| Formula | Space group | Case | Functional | Shortest B–B distance [Å] | Minimum B–N nearest-neighbor distance [Å] | Minimum B–Ti nearest-neighbor distance [Å] | Shortest N–N distance [Å] | Minimum N–Ti nearest-neighbor distance [Å] | Shortest Ti–Ti distance [Å] |
|---|---|---|---|---|---|---|---|---|---|
| cubic TiN | Fm-3m, cubic | boron atoms randomly occupying nitrogen lattice sites, N-site fraction 6%, overall site fraction 2.9/100 | PBEsol | 2.97 | 2.98 | 2.12 | 2.94 | 2.08 | 2.94 |